Within HSE06, C4 Mo1 Si2 Ta1 (P3m1) (external pressure of 4 GPa) is found to have a calculated band gap of 0.00 eV. Within r²SCAN, Fe4 Pd3 Pt1 (P4/mmm) is found to have a calculated band gap of 0.00 eV. C22H14N2O2S (C2/c) (ε_biax = +1.6% in the (100) plane) was studied in r2SCAN+D4, where its calculated band gap equals 1.82 eV. Cu4 N12 O1 P6 (I-43m) was studied in BEEF-vdW, where its calculated band gap equals 0.00 eV. Within HSE12s, Fe6 Ge4 Si2 Zr1 (P6/mmm) is found to have a calculated band gap of 0.00 eV. Within B3LYP+SOC, Al1 Ga6 P1 Sb6 (Imm2) (-3% biaxial strain parallel to (001), zero out-of-plane strain) is found to have a calculated band gap of 1.30 eV. Ga2 In2 N5 Sc1 (Immm) was studied in PBEsol, where its calculated band gap equals 0.95 eV. Within HSE06+D3(BJ), C7H5Br2NO2 (P-1) (at 2 GPa) is found to have a calculated band gap of 3.61 eV. TiTaGe (P4/nmm) (on the lattice of HfTaGe) was studied in PBEsol, where its calculated band gap equals 0.00 eV. C18H22N2O4 (P-1) was studied in rVV10, where its calculated band gap equals 3.68 eV. Within rMS-RPBEl, Al4 Cu1 Ir2 (R-3m) is found to have a calculated band gap of 0.00 eV. Within M06-SX, Mn1 Pd1 S3 Se1 (Cm) is found to have a calculated band gap of 0.00 eV. Within r2SCAN+D3(BJ), thiourea (CH4N2S) (Pnma) (external pressure of 3 GPa) is found to have a calculated band gap of 3.42 eV. Co1 Zn1 Zr2 (P4/mmm) was studied in HSE06 (remark: not the ground state; doubtful), where its calculated band gap equals 0.00 eV. Within HSE12s, Ca1 Ir1 La1 Ni1 (Amm2) is found to have a calculated band gap of 0.00 eV. C1 Ga1 Mo1 V1 (P-3m1) was studied in PBEsol, where its calculated band gap equals 0.00 eV. Within HSE06, Au2 K3 Na1 Sb2 (Pm) is found to have a calculated band gap of 1.20 eV. C8H20Cu2I2N4S4 (P-1) (ε_biax = +1.5% in the (010) plane) was studied in SOGGA, where its calculated band gap equals 2.01 eV. Within TPSSh, Ag2 Cl1 Cs1 O1 (P4/mmm) is found to have a calculated band gap of 1.14 eV. Ag1 Al1 La4 Zn2 (C2/m) (R-3m-type ordering) was studied in HSE06, where its calculated band gap equals 0.00 eV. Within PBEsol, Au1 In4 Pd5 (P4/mmm) is found to have a calculated band gap of 0.00 eV. Within HSE06, gallium niobate (GaNbO4) (C2/m) (ε_biax = +1.5% in the (001) plane) is found to have a calculated band gap of 5.08 eV. Se2 Sr2 Te1 (I4/mmm) (external pressure of 4 GPa) was studied in M08-HX, where its calculated band gap equals 3.96 eV. As1 Mn1 Mo1 (P-43m) (under uniaxial strain of +1.5% in the [110] direction, other dimensions fixed) was studied in PBEsol, where its calculated band gap equals 0.00 eV. Within PBEsol+D3(BJ), L12 TiPt3 (Pm-3m) is found to have a calculated band gap of 0.00 eV. LiCo2IO6 (R3) (+0.75% biaxial strain in the (10-10) plane) was studied in PBEsol, where its calculated band gap equals 0.24 eV. Within r²SCAN, Al12 Mn1 (Im-3) (external pressure of 5 GPa) is found to have a calculated band gap of 0.00 eV. Within mBJ, tetragonal LiYO2 (I4_1/amd) is found to have a calculated band gap of 6.06 eV. Within r²SCAN, Co1 Mn4 Pd15 (P4/mmm) (cell parameters taken from Mn4CoNi15) is found to have a calculated band gap of 0.00 eV. O1 Pu1 (R-3m) was studied in HSE06 (remark: doubtful: the cells may be in different spin or electronic states, so their differences needn't come from the stated change), where its calculated band gap equals 0.40 eV. BeNaAgSiSe4 (C2) was studied in HSE12s, where its calculated band gap equals 2.12 eV. Within PBEsol+D3(BJ), BeCd5Te6 (P3m1) (+2.4% biaxial strain in the (11-20) plane, other dimensions held) is found to have a calculated band gap of 0.50 eV.